Computed values

CaPbCdO2Cl2 (Cm) by PBEsol -> ε∞ (isotropic average) 4.354, directionally averaged long-wavelength refractive index 2.087
trigonal LaAu2ZnGa2 (P-3m1) by HSE06 -> DOS within ~0.2 eV of EF 0.392 states/eV per atom
tetragonal Rb2NaLiS2 (P-4m2) by HSE06 -> computed energy gap 3.77 eV
Ag3Al5 (P2/m) by PET-MAD-S 1.6 (machine-learned potential) -> isotropic shear modulus μ (Hill approximation) 32.09 GPa, VRH-averaged elastic modulus E 86.58 GPa, νH 0.349, longitudinal sound velocity vl (polycrystalline) 4.873 km s⁻¹, transverse acoustic velocity vT in polycrystalline form 2.347 km s⁻¹, θD from the mean sound velocity 309.6 K